silanol-terminated SiO2(101) in the α-cristobalite structure, αOH = 4.9 OH/nm² (single silanols only), reaction O-MoCl4* + GeH4 → O-MoHCl3* + GeH3Cl (ligand swap with a co-reactant; following O-H* + MoCl5 → O-MoCl4* + HCl; the grafted Mo is bonded to one O of the surface), 1.63 nm² surface cell by transition-state theory on r²SCAN+rVV10 (remark: not checked against measurements) → log10(rate/s⁻¹) per free site from the gas at 1 Torr, 100 °C -6.5, log10(rate/s⁻¹) per free site from the gas at 1 Torr, 200 °C -4.7, log10(rate/s⁻¹) per free site from the gas at 1 Torr, 300 °C -3.5, log10(rate/s⁻¹) per free site from the gas at 1 Torr, 400 °C -2.6, log10(k/s⁻¹) from the adsorbed state at 100 °C 1.9
H-passivated Si(100)-(2×1), each dimer atom bonded to one H, reaction Si-H* + AlMe3 → Si-AlMe2* + CH4 (ligand exchange on a hydrogen-ended surface), 1.18 nm² surface cell by transition-state theory on ωB97M-V//r²SCAN+rVV10 (remark: not checked against measurements) → log10(rate/s⁻¹) per free site from the gas at 1 Torr, 100 °C -10.3, log10(rate/s⁻¹) per free site from the gas at 1 Torr, 200 °C -8.1, log10(rate/s⁻¹) per free site from the gas at 1 Torr, 300 °C -6.7, log10(rate/s⁻¹) per free site from the gas at 1 Torr, 400 °C -5.6, log10(k/s⁻¹) from the adsorbed state at 100 °C -4.5, log10(k/s⁻¹) from the adsorbed state at 200 °C -0.9